Simulation summary

Compound  Symmetry  System  Theory  Remark  Result
Y2Pd2Ge  Immm  -  WC  -  DOS near E$_F$ (about ±0.2 eV) 0.641 states/eV per atom
MnFe$_2$Al$_3$  P4/mmm, tetragonal  -  WC  -  DOS near E$_F$ (about ±0.2 eV) 0.935 states/eV per atom; spin polarization ratio near the Fermi energy -72.41 %; maximum local spin moment 2.118 μ_B
Y$_2$Pt$_3$Zn  R$\bar{3}$m, rhombohedral  -  r2SCAN+SOC  -  DOS near E$_F$ (about ±0.2 eV) 0.458 states/eV per atom
Ni2Cl5F3  Cm  on the lattice of Pd2Cl5F3  PBEsol  -  DOS near E$_F$ (about ±0.2 eV) 0.228 states/eV per atom; maximum local spin moment 1.147 μ_B
MgMn$_2$P$_2$  P$\bar{3}$m1, trigonal  -  r2SCAN  -  DOS near E$_F$ (about ±0.2 eV) 0.547 states/eV per atom; spin polarization ratio near the Fermi energy -4.31 %; maximum local spin moment 2.757 μ_B
MgZrTa  Cmme, orthorhombic  -  PBEsol  -  DOS near E$_F$ (about ±0.2 eV) 0.996 states/eV per atom; Hill shear modulus 33.69 GPa; VRH-averaged elastic modulus E 89.49 GPa; ħω_p (directional average) 4.124 eV; orientationally averaged ρλ figure of merit 12.19 10⁻¹⁶ Ω m²; Poisson's ratio ν$_H$ in the Hill approximation 0.328
TiNbMoAl$_5$  P4/mmm, tetragonal  -  HSEsol  -  DOS near E$_F$ (about ±0.2 eV) 0.365 states/eV per atom
TaSiGe  P3212  -  AM05  -  DOS near E$_F$ (about ±0.2 eV) 0.353 states/eV per atom
Ta$_4$W$_2$Mo$_3$  P$\bar{3}$m1, trigonal  -  HSE03  -  DOS near E$_F$ (about ±0.2 eV) 0.573 states/eV per atom
NiAs-type NbS  P63/mmc  -2% uniaxial strain along [1-100]  HISS  -  DOS near E$_F$ (about ±0.2 eV) 0.482 states/eV per atom; mean carrier speed at the Fermi energy 7.588 10⁵ m/s; E$_{strain}$ 4.170 meV per atom; uniaxial stress σ (positive in tension) -4.745 GPa
Pb2ZnSe2Te  P-3m1  on the lattice of Pb2CdSe2Te  WC  -  DOS near E$_F$ (about ±0.2 eV) 0.017 states/eV per atom
In2Al3N4Sb  R3m  -  LAK  -  DOS near E$_F$ (about ±0.2 eV) 0.101 states/eV per atom
BaFeRhP2  I-4m2  -0.5% uniaxial strain along [001]  r2SCAN  -  DOS near E$_F$ (about ±0.2 eV) 0.362 states/eV per atom
Cu$_3$Ag  I4/mmm, tetragonal  -  r2SCAN+rVV10  -  DOS near E$_F$ (about ±0.2 eV) 0.277 states/eV per atom; mean carrier speed at the Fermi energy 11.54 10⁵ m/s
La$_2$Y$_2$Pt$_2$O  I4/mmm, tetragonal  -  r2SCAN  doubtful: the average over energy may be far from the value at the Fermi level itself, and can even change the other way  DOS near E$_F$ (about ±0.2 eV) 0.676 states/eV per atom
ScZrIr$_2$  Cmmm, orthorhombic  -  HSE06  -  DOS near E$_F$ (about ±0.2 eV) 0.308 states/eV per atom; mean carrier speed at the Fermi energy 7.443 10⁵ m/s